Calculated properties

According to HSE03, V$_4$InGaC$_2$ (P$\bar{6}$m2) has a cell volume per atom of 12 Å3/atom.